Calculated properties

Within DFT-PBE, ZrNb3C2N2 (Pm) is found to have an electronic DOS in a window of about ±0.2 eV centered on the Fermi energy of 0.567 states/eV per atom.
Ge2 Ni6 P1 (P-62m, No. 189) (at 2 gigapascals) was studied in DFT-PBE, where its electronic DOS in a window of about ±0.2 eV centered on the Fermi energy equals 0.222 states/eV per atom.
1T-PtSe2 (P-3m1) (+0.75% shear strain between [1-100] and [0001]) was studied in DFT (LDA), where its electronic DOS in a window of about ±0.2 eV centered on the Fermi energy equals 0.260 states/eV per atom.
Within DFT-PBE, InLiO (P4/mmm) (remark: doubtful) is found to have an electronic DOS in a window of about ±0.2 eV centered on the Fermi energy of 0.160 states/eV per atom.